r²SCAN gives orthorhombic C2DyW (space group Pnma, no. 62) a bulk elastic modulus of 220 GPa.
r²SCAN predicts that hexagonal GeTe2Ti6 (space group P-62m, no. 189) has a bulk elastic modulus of 120 GPa.
r²SCAN predicts that hexagonal AlCuSc (space group P-62m, no. 189) has a bulk elastic modulus of 105 GPa.
r²SCAN gives monoclinic ordered Mg3In0.5Ga0.5 (space group C2/m, no. 12) a bulk elastic modulus of 45 GPa.